## F_O in a-InGaZnO4 (cooling rate 3 K/ps), at an O site originally bonded to Ga at 1.84 Å, In at 2.06 Å, In at 2.12 Å
HSE06 (relaxed in HSE06) results
remark: a learned potential made the glass; not checked against measurements; one site in one model
energy of the oxygen vacancy filling reaction with half a molecule of F2 (defect charge 0 unfilled and +1 filled, Fermi level at the conduction band minimum, negative if favoured): -4.16 eV
energy of the oxygen vacancy filling reaction with half a molecule of F2 (defect charge +2 unfilled and +1 filled, Fermi level at the conduction band minimum, negative if favoured): -4.33 eV